First-principles data

rev-vdW-DF2 run on hexagonal WTiSe2Te2 in P-6m2, neutral interstitial F atom, 24 atoms per supercell finished: density of states N(E) averaged over approximately E_F ± 0.4 eV = 0.469 states/eV per atom
PBEsol run on NaGe5 in P-421m, In substituting for Ge (7-fold site), 5% In (remark: doubtful) finished: density of states N(E) averaged over approximately E_F ± 0.4 eV = 0.201 states/eV per atom
PBE run on triclinic Al13Os4 in P-1 finished: density of states N(E) averaged over approximately E_F ± 0.4 eV = 0.255 states/eV per atom
optB88-vdW run on monoclinic TaTi2SnSe8 in P2/m finished: density of states N(E) averaged over approximately E_F ± 0.4 eV = 0.358 states/eV per atom
AM05 run on trigonal HfTi2N3 in P-3m1, neutral Ti-on-Hf antisite defect, 24 atoms per supercell finished: density of states N(E) averaged over approximately E_F ± 0.4 eV = 0.394 states/eV per atom
PBE run on orthorhombic Si4GeC3 in Cmm2, biaxially strained by -3% in the ordered crystal's own (110) plane (remark: doubtful) finished: density of states N(E) averaged over approximately E_F ± 0.4 eV = 0.137 states/eV per atom
GFN1-xTB (tight binding) run on trigonal Si2CGe in P3m1, B replacing C (site 2 of 2), x_B = 12.5% finished: density of states N(E) averaged over approximately E_F ± 0.4 eV = 0.089 states/eV per atom
LDA run on cubic Ti3InN4 in Pm-3m finished: density of states N(E) averaged over approximately E_F ± 0.4 eV = 0.461 states/eV per atom